MnAl5 [R-3c], (10-14) surface; DFT (r2SCAN); electron work function 4.19 eV
ScAsO3 [Pnma]; hybrid DFT (HSE06); modulus of elasticity (HSE06) 184 GPa; modulus of elasticity in shear 72 GPa; bulk modulus of elasticity 135 GPa; minimum single-crystal shear modulus G_min 52.8 GPa; proportion of the volume reduction under hydrostatic pressure taken up along the direction of lowest linear compressibility 20.8 %